Calculated properties

Compound & Case & Method & Remark & Result \\
\hline
unsupported (-101) nanosheet comprising 8 cationic layers of m-HfO2 (P21/c) & uncovered surfaces, 2×1 periodic cell & r²SCAN+rVV10 & not checked against measurements & mean cation q_Bader (cation layer 1 from the surface, two-face average) 2.58 e; mean cation q_Bader (cation layer 2 from the surface, two-face average) 2.65 e; mean cation q_Bader (cation layer 3 from the surface, two-face average) 2.65 e; mean cation q_Bader (cation layer 4 from the surface, two-face average) 2.65 e \\
unsupported 6-cation-layer (001) slab cleaved from ferroelectric o-Hf0.5Zr0.5O2 (Pca21) & polar along c, Hf and Zr ordered in alternate layers, positive face with 1 adsorbed H2O minus 1 H⁺, negative face with 1 adsorbed H2O plus 1 H⁺, all per 26 Å² & r²SCAN+rVV10 & not checked against measurements & mean Bader charge of the cations in cation layer 1 from the face the polarization points toward 2.63 e; mean Bader charge of the cations in cation layer 2 from the face the polarization points toward 2.67 e; mean Bader charge of the cations in cation layer 3 from the face the polarization points toward 2.67 e; mean Bader charge of the cations in cation layer 4 from the face the polarization points toward 2.67 e; mean Bader charge of the cations in cation layer 5 from the face the polarization points toward 2.67 e; mean Bader charge of the cations in cation layer 6 from the face the polarization points toward 2.66 e \\
unsupported 8-cation-layer (101) slab cleaved from ferroelectric o-ZrO2 (Pca21) & [001] polar axis, 1×2 in-plane cell, 1 F⁻ per 74 Å² cell added to the positive side, each paired with one F replacing O on the negative side & r²SCAN+rVV10 & not checked against measurements & mean Bader charge of the cations in cation layer 1 from the face the polarization points toward 2.64 e; mean Bader charge of the cations in cation layer 2 from the face the polarization points toward 2.66 e; mean Bader charge of the cations in cation layer 3 from the face the polarization points toward 2.68 e; mean Bader charge of the cations in cation layer 4 from the face the polarization points toward 2.68 e; mean Bader charge of the cations in cation layer 5 from the face the polarization points toward 2.68 e; mean Bader charge of the cations in cation layer 6 from the face the polarization points toward 2.69 e \\